Compound, Symmetry, Case, Theory, Energy of substitution [eV]
Ti3TaAl2C2, P3m1, "Ag substituting for Ti (site 2 of 3), 1 in 12", PET-MAD-S 1.6 (machine-learned potential), 3.78